DFT results

Sc2O3 [R-3c], wavelength: 589; HSE06 hybrid DFT; real part of the complex refractive index at 589 nm from HSE06 bands 1.98; birefringence at 589 nm from the HSE06 band structure 0.054
γ-Ba₄O₉Ta₂ [P6₃/m, hexagonal], wavelength: 589; HSE06 hybrid DFT; real part of the complex refractive index at 589 nm from HSE06 bands 1.90; birefringence at 589 nm from the HSE06 band structure 0.066
orthorhombic LaO₃Sc, wavelength: 589; HSE06 hybrid DFT; real part of the complex refractive index at 589 nm from HSE06 bands 2.05; birefringence at 589 nm from the HSE06 band structure 0.034